DFT results

We ran r2SCAN on r2SCAN+rVV10 geometries on a surface Ru atom (bonded to H and 9 Ru; 1.2 Å below the adsorbate-free surface's top heavy atom) beside reacted AlH3(NMe3) (split into C3H11AlN (on O and Ru) and H (on Ru)) on Ru(0001), with a quarter layer of O in hcp hollows (2×2) (coverage 0.99 per nm²) (remark: other products may be lower) and found that its atoms-in-molecules (AIM) charge on Ru in the ground state is 0.04 e and its net Bader charge of the core-ionized ruthenium atom, core-hole charge included is -0.26 e.